First-principles data

formula & case & functional & remark & binding energy E_b of the tungsten 4f7/2 level with respect to the Fermi energy after calibration to one experimental line [eV] & W 4f7/2 core-level shift with respect to the substrate line [eV] \\
\hline
clean (110) surface of tungsten & surface W atom (bonded to H and 10 W, and to B of the adsorbate; 0.1 Å above the adsorbate-free surface's top heavy atom; one of 2 alike) beside intact adsorbed B2H6, surface coverage 0.88 nm⁻² & PBEsol ΔSCF on r²SCAN+rVV10 geometries & its lab check passed, but had no case like this; partly dissociated, with a bond stretched by over 18%; at best metastable, as a reacted form is lower & 31.09 & -0.30 \\